Task: estimate the r²SCAN result for the Σ9 (552)/(-1-12)[1-10] asymmetric tilt grain boundary in bcc Fe (remark: r2SCAN probably overstates its magnetism).
Answer: radius of the largest interstitial hole, to the nearest nucleus 1.84 angstrom

Q: What does rev-vdW-DF2//r2SCAN+rVV10 give for the reaction Sn* + CH3COOH(g) → Sn(CH3COO)* + H* (on O) at a top Sn atom (originally bonded to 5 O) on bare rutile SnO2(110) (1.29 nm² cell) (remark: not checked against measurements; sensitive to the slab's thickness)?
A: The ΔE of ligand uptake is -2.65 eV.

Q: What does r²SCAN give for an O atom (bonded to 2 In and 1 Ga; 3.83 Å from the defect) at interstitial H (charge -1; as a hydroxyl; nearest metals Ga at 2.5 Å, In at 2.7 Å, In at 3.0 Å, In at 3.0 Å and In at 3.3 Å) in amorphous phase of In-Ga-Zn-O with 3:1:1 cation stoichiometry (remark: not checked against measurements; a learned potential made the glass; it may ionize in a larger cell; metals trap two of the electrons, and in HSE06 such forms are almost never as stable as charge +1; includes a lasting rearrangement of the glass; without the cell's charged background, about 0.2 eV higher per unit of positive charge; with the core hole its sign may differ)?
A: The initial-state O 1s core-level binding energy shift relative to the O average in the defect-free film is -0.17 eV and the initial-state chemical shift of the O 1s XPS binding energy from the same atom's defect-free value is -0.32 eV.

Q: What does a mean-field microkinetic model on optB88-vdW//rev-vdW-DF2 (worse than guessing on published processes) give for thermally activated ALD of PtSi using PtF6/Si2H6 cycles on PtSi(011) terminated by silicon (cell edges b < a < c) (doses: 10 Pa for 2 s then 100 Pa for 10 s, with 5 s purges) (remark: this model missed its lab check; some by-products' volatility is assumed; saturation is unsure, as dense layers rebuild the surface; self-limited growth; the amount may depend on the film's assumed reach)?
A: The net Pt growth per cycle at 200 °C is 3.1 atoms/nm², the net Si growth per cycle at 200 °C is 3.1 atoms/nm², the net Pt growth per cycle at 300 °C is 7.3 atoms/nm², the net Si growth per cycle at 300 °C is 7.3 atoms/nm², the net Pt growth per cycle at 400 °C is 8.6 atoms/nm² and the net Si growth per cycle at 400 °C is 8.6 atoms/nm².

Q: What does LC-ωPBE-D3(BJ)/SMD//B3LYP-D4 with no outer waters give for the aqueous conversion of [La(H3SiO4)(H2O)7]²⁺ (square antiprismatic, singlet, ligand bound by 1 O, protonated at O ×3) to [La(H3SiO4)(H2O)5]²⁺ (octahedral, singlet, ligand bound by 1 O, protonated at O ×3) (balanced by liquid water; ligand, in any protonation state: silicate) (remark: not checked against measurements)?
A: The ΔG°(25 °C) is 6.9 kJ/mol.

Task: estimate the r2SCAN ΔSCF result for an In atom (with a share of the trapped electrons; neighbours O at 2.15, 2.19 and 2.33 Å; nearest metal In at 2.87 Å; 2.96 Å from the defect) at an O vacancy holding one H (charge -1; as H on metal; the missing O was bonded to 2 In, 1 Ga and 1 Zn; nearest metals Ga at 1.7 Å, Zn at 2.6 Å, In at 2.6 Å, In at 3.0 Å and Zn at 3.4 Å) in amorphous InGaZnO4 of low density (4.75 g/cm³) (remark: not checked against measurements; a learned potential made the glass; it may ionize in a larger cell; metals trap two of the electrons, and in HSE06 such forms are almost never as stable as charge +1; includes a lasting rearrangement of the glass; without the cell's charged background, about 0.2 eV higher per unit of positive charge).
Answer: core-electron binding energy shift ΔCEBE of In 3d from the In mean in the defect-free film -0.75 eV

Q: What does r2SCAN+rVV10 give for the band of the bend of SiH bonded to Si (mixed with the bend of SiH bonded to three Si; one mode per cell) at the reacting site after the step SiH2CH3* → SiH* + CH4(g) (at two bonded surface atoms (Si-SiH2CH3 and Si-H)) on otherwise H-covered Si(110) (1.3 nm² cell) (remark: the product may have lower forms)?
A: The band position (harmonic approximation) is 624 1/cm and the harmonic wavenumber ν̃ of the deuterated analogue (D instead of H) is 457 1/cm.

Task: estimate the r2SCAN+rVV10 result for Hf0.5Zr0.5O2:Gd,F (P21/c monoclinic) with 3.12% cation-site Gd and 1.56% anion-site F (zero pressure, one Zr16Hf15GdO63F SQS).
Answer: effective coordination number of Gd 6.9, mean Gd bond length 2.269 angstrom, effective coordination number of Hf 6.7, mean Hf bond length 2.129 angstrom, effective coordination number of Zr 6.7 and mean Zr bond length 2.142 angstrom

Task: estimate the r²SCAN result for bcc Mo Σ33 (33.6°) asymmetric grain boundary (-2 -13 5)/(-3 -3 2) with an O interstitial (site 76 of 90, sorted from most to least stable with an ML potential, 0.72 solute atoms nm⁻²).
Answer: d_min(O-Mo) 1.92 angstrom, Bader charge of the O solute -1.25 e and volume of the O solute's Voronoi cell 10.9 Å^3

Task: estimate the RPBE//rev-vdW-DF2 result for atomic H adsorbed on Ir(111) precovered with 1.2 (MeCp) per nm² (surface cell area 1.61 nm²) (remark: the same calculation in rev-vdW-DF2 missed its lab check on clean surfaces; the clean surface's cell may differ in width).
Answer: change in adsorbate binding energy from the clean surface (positive = weakened, negative = strengthened) 0.10 eV

Q: What does r²SCAN give for vacancy-assisted Cu migration in N2 Ta1 Ti1 (I4_1/amd, No. 141) (ordered alloy, substitutional on the N site, paired with a N vacancy) (remark: not checked against measurements)?
A: The solute–vacancy binding energy (positive = attractive) is 0.28 eV.

Task: estimate the HSE result for a Mo dopant on a Nb site (Mo_Nb) in trigonal lithium metaniobate.
Answer: nearest-neighbour Mo–O distance, charge state +1 1.77 angstrom, displacement of Mo from the lattice site in charge state +1 0.01 angstrom, nearest-neighbour Mo–O distance, charge state 0 1.77 angstrom, displacement of Mo from the lattice site in charge state 0 0.06 angstrom, nearest-neighbour Mo–O distance, charge state -1 1.91 angstrom and displacement of Mo from the lattice site in charge state -1 0.11 angstrom

Q: What does B2GP-PLYP-D3(BJ)//ωB97X-D3(BJ) give for the gas-phase dissociative electron attachment e⁻ + TiCl3(StBu) → TiCl3⁻ + StBu (remark: not checked against measurements)?
A: The thermochemical onset at 0 K is 1.06 eV.

Q: What does r²SCAN give for an ordered alloy with Y on 1 of 8 Ga sites in GaAs (F-43m) (neutral Ga7YAs8 cell of symmetry F-43m, in tension along [111], other stresses relaxed) (remark: not checked against measurements; earlier instabilities weren't tested)?
A: The ideal tensile strength (first maximum of the true stress) is 8.37 GPa, the engineering strain corresponding to the ideal tensile strength is 12.5 % and the Δσ_ideal/σ_ideal(pure host) is -36.4 %.

Q: What does GGA-PBEsol give for the (-311) twin boundary in monoclinic HfO2 (remark: not checked against measurements)?
A: The GBE (grain boundary energy) is 1.084 J m-2.

Task: estimate the rev-vdW-DF2 result for the reaction AlH(CH3)2* → AlH(CH3)* + CH3* on Al/Ni-terminated NiAl(110) precovered with 8.5 CO per nm² (surface cell area 0.94 nm²) (remark: this method puts whole depositions too far uphill; the layer rearranges into a higher form than its reference, and a lower one may exist).
Answer: surface reaction energy ΔE, each adsorbate in its own cell 0.26 eV

Q: What does GGA-PBEsol give for atomic hydrogen adsorbed on the (111) surface of Pt (platinum) (Fm-3m, No. 225) (unreconstructed vicinal (332), close-packed B-type steps (triangular microfacet), terrace width 12.8 Å, one H per 8.3 Å of step length, H in an fcc site at the step, bound to 2 terrace and 1 step-foot Pt) (remark: not checked against measurements; on a coarse k-mesh; may be a saddle)?
A: The energy relative to the most stable step site is 0.13 eV.

Task: estimate the PBEsol on HSE06 geometries result for Cu on Ti's site in tetragonal SrTiO3 (I4/mcm) (charge -2, spin 1/2, about C1 symmetry, nucleus: O with 1 Ti at 1.82 Å, 1 Cu at 2.06 Å and 4 Sr at 2.56 to 2.91 Å, 2.06 Å from the atom with the most spin) (remark: some of the distortion may be the host's own).
Answer: ¹⁷O A_iso -21.5 MHz, A_dip(¹⁷O) (A∥ = A_iso + 2A_dip) -7.80 MHz, quadrupolar coupling constant χ of oxygen-17 -1.46 MHz and net unpaired spin inside the atomic Voronoi polyhedron 0.045 electrons

Q: What does B3LYP-D4/C-PCM give for the fourth transition state in the aqueous cleavage of the Si-N bond of SiH(NH2)2-NHSiH3 (a cluster model of hydrogen-rich nitride or polysilazane) by HF with H3O⁺ (3 further explicit waters, etchant at 1 mol/L, its parts already together, associative path; at this point: Si-N breaks)?
A: The silicon–nitrogen separation along the bond to the leaving group is 2.721 angstrom and the imaginary frequency magnitude is 85 1/cm.

Task: estimate the r²SCAN result for Be2 Nb3 (P4/mbm, No. 127).
Answer: unit-cell edge length a 6.509 angstrom and length of lattice vector c 3.363 angstrom
Experimentally, Be2 Nb3 (P4/mbm) has a = 6.49, c = 3.35 Å (D5a).

Task: estimate the optB88-vdW//r2SCAN+rVV10 result for the reaction RuCpEt(CO)2 → C9H9O2Ru* + H* (by C-H scission; RuCpEt(CO)2 = dicarbonyl(cyclopentadienyl)(ethyl)ruthenium) on Cu2O(100) with 5.6×10¹⁴ cm⁻² bridging OH (copper native oxide model) (1.43 nm² supercell) (remark: r2SCAN+rVV10 missed its lab check on barriers).
Answer: activation barrier from the adsorbed state 1.46 eV and ETS − E(separated reactants) 0.60 eV

Task: estimate the r2SCAN-D4//ωB97X-D3(BJ) result for the gas-phase dissociation TiCl2(OMe)2 → TiCl(OMe)2 + Cl (remark: not checked against measurements).
Answer: BDE(0 K) 4.42 eV

Task: estimate the r2SCAN+rVV10 result for Pt(MeCp)Me3 adsorbed on hydroxylated hexagonal La2O3(0001), with 10.0 OH per nm² (molecular adsorption, coverage 0.83 nm⁻²) (remark: not checked against measurements; one of several forms of this termination; the surface is metastable, as it has a lower form).
Answer: ΔE_ads (negative means binding) -0.83 eV

Task: estimate the optB88-vdW//rev-vdW-DF2 result for the surface reaction SiCl2* → SiCl* + Cl* on the Ni-terminated δ-Ni2Si(100) surface (axes b < a < c) (remark: the same calculation in rev-vdW-DF2 missed its lab check).
Answer: forward activation barrier from the adsorbed reactant 0.09 eV and apparent activation barrier, referenced to the gas-phase reactant -2.47 eV